Calculated properties

CoSi in P213, free-standing 0.76 nm thick (111) film, 12 atomic layers, unlike faces with the top one Co-terminated and cut 0.71 Å above the next Si layer, with 3 N atoms/nm² adsorbed in an ordered layer on the top face | RPBE on rescaled r2SCAN geometries (remark: not checked against measurements) | adsorption energy per N atom (against ½ N2, negative if bound, without zero-point energy) 0.03 eV
niobium phosphide in #109, isolated 0.67 nm thick (100) slab, 4 layers of atoms, upper face decorated with ordered nitrogen adatoms at an areal density of 2.6 nm⁻² | r²SCAN (remark: not checked against measurements; magnetic here, unlike the bulk, perhaps spuriously) | adsorption energy per N atom (against ½ N2, negative if bound, without zero-point energy) -1.59 eV
molybdenum phosphide in #187, isolated 1.13 nm thick (112̄0) slab, 7 layers of atoms, upper face decorated with ordered nitrogen adatoms at an areal density of 5.6 nm⁻² | RPBE on rescaled r2SCAN geometries (remark: not checked against measurements) | adsorption energy per N atom (against ½ N2, negative if bound, without zero-point energy) -0.22 eV